Calculations on intermetallic TiCu₂Ag in P4mm with r²SCAN yield a calculated band gap of 0.00 eV. Calculations on AsCrF₆ in R3̄ with HSE06 yield a calculated band gap of 4.40 eV. Calculations on indium gold iodide (InAuI₂) in C2/m (+1% uniaxial strain along [100]) with PBEsol (remark: doubtful: the gap is so narrow that the bands may be crossed or inverted) yield a calculated band gap of 0.05 eV. Calculations on CaAg₂SiSeS₃ in P1 with HSE06 yield a calculated band gap of 1.58 eV. With PBEsol, we obtain for ordered Mg₀.₂Zn₀.₈S₀.₂Se₀.₈ in I4̄m2 a calculated band gap of 1.56 eV. Calculations on LiLaNI in R3m (on the lattice of LiLaNBr) with r2SCAN0 yield a calculated band gap of 3.92 eV. With HSE06, we obtain for Al₃PAsSb in P3m1 (+1.6% biaxial strain in the (11-20) plane) a calculated band gap of 1.00 eV. Calculations on PbCrF6 in R-3 (on the lattice of PbMoF6) with PBEsol yield a calculated band gap of 0.00 eV. With PBEsol, we obtain for ordered MgS₀.₈Te₀.₂ in I4̄m2 (+1.5% biaxial strain in the (001) plane) a calculated band gap of 1.74 eV. With LDA, we obtain for intermetallic TaCu₅ in P6̄2m a calculated band gap of 0.00 eV. Calculations on ordered MnAs₂.₅P₁.₅ in P1 with HSE06 yield a calculated band gap of 1.19 eV. Calculations on cubic zinc selenide with LDA yield a calculated band gap of 1.18 eV. When it is measured, the band gap is 2.67 eV (zincblende).